C2H3AuClN (space group P2_1/m), P = 1 GPa by evGW0@r²SCAN -> theoretical minimum direct band gap 5.938 eV